{"formula": "amorphous InGaZnO₄ quenched at 270 K/ps", "case": "In atom (bonded to 6 O; 2.69 Å from the defect) at an O vacancy (charge +2; the missing O was bonded to 3 In and 1 Ga; nearest metals In at 2.2 Å, In at 2.3 Å, Ga at 2.3 Å, In at 2.7 Å and In at 3.4 Å)", "xc": "r²SCAN", "remark": "such values missed their lab check, which had only other elements; a learned potential made the glass; the structure isn't a minimum in HSE06", "quadrupole coupling C_Q of ¹¹⁵In [MHz]": -152, "field-gradient asymmetry η": 0.54}